Calculated properties

| compound | lab value | theory | formation energy [eV/atom] |
|---|---|---|---|
| γ-tellurium dioxide | TeO2 (P41212): formation enthalpy -323.42 kJ/mol (298 K) | r2SCAN | -1.06 |